{"compound": "MoO2Cl2 adsorbed on Mo(110)", "method": "detailed balance with unit sticking on rev-vdW-DF2", "remark": "this method missed its lab check on binding energies", "log10 of the desorption rate constant in s⁻¹ (200 °C)": -34.4, "log10 of the desorption rate constant in s⁻¹ (300 °C)": -25.3, "log10 of the desorption rate constant in s⁻¹ (400 °C)": -18.9}
{"compound": "Ru(EtCp)2 adsorbed on Ru(10-15)", "method": "detailed balance with unit sticking on r2SCAN+rVV10//rev-vdW-DF2", "remark": "the same calculation in rev-vdW-DF2 missed its lab check on binding energies", "log10 of the desorption rate constant in s⁻¹ (200 °C)": -22.9, "log10 of the desorption rate constant in s⁻¹ (300 °C)": -15.9, "log10 of the desorption rate constant in s⁻¹ (400 °C)": -11.0}
{"compound": "SiH3F/MoSi2(110) (tetragonal phase, Mo/Si-terminated)", "method": "detailed balance with unit sticking on RPBE//rev-vdW-DF2", "remark": "the same calculation in rev-vdW-DF2 missed its lab check on binding energies", "log10 of the desorption rate constant in s⁻¹ (200 °C)": 9.1, "log10 of the desorption rate constant in s⁻¹ (300 °C)": 10.3, "log10 of the desorption rate constant in s⁻¹ (400 °C)": 11.1}